Computed values

| compound | symmetry | method | result |
|---|---|---|---|
| TaAl₂C₂ | #15 | DFT-r2SCAN | density of states within about 0.2 eV of the Fermi energy 0.231 states/eV per atom; shear modulus (VRH average) 81.41 GPa; Young's modulus (Voigt–Reuss–Hill average) 212.4 GPa; ν_VRH 0.304; polycrystalline longitudinal sound velocity 6.285 km s⁻¹; transverse sound velocity vt of the polycrystalline aggregate 3.333 km s⁻¹ |
| Al₂B₃N₃P₂ | #119 | DFT (LDA) | density of states within about 0.2 eV of the Fermi energy 0.254 states/eV per atom |